First-principles data

* 3C-CSi, Bi on the C site, charge +1: HSE06 distance from Bi to Si (the 4 nearest Si) 2.33 Å, stretching force constant between Bi and Si (the 4 nearest Si) 18.4 eV/Å²